Simulation summary

| Crystal | Case | Theory | Remark | Base-10 logarithm of the per-site net rate in s⁻¹ at 150 °C, assuming no competing reactions | Base-10 logarithm of the per-site net rate in s⁻¹ at 250 °C, assuming no competing reactions | Base-10 logarithm of the per-site net rate in s⁻¹ at 350 °C, assuming no competing reactions |
|---|---|---|---|---|---|---|
| amorphous HfO2 with 6.7 OH per nm² | reaction [C6H6N]* + HfCl4 → Cl* + [C6H6N]HfCl3 at a full inhibitor layer of aniline (bound by aniline + OH* → C6H6N* + H2O; 4.2 per nm²), less one molecule per cell,, 1.19 nm² cell, gas at 10 Pa | transition-state theory on r²SCAN+rVV10 | not checked against measurements; from a constrained structure, not a true saddle; one patch of a glass that a learned potential made; the products lie above the transition state; with estimated vibrations | 0.6 | 0.2 | 0.0 |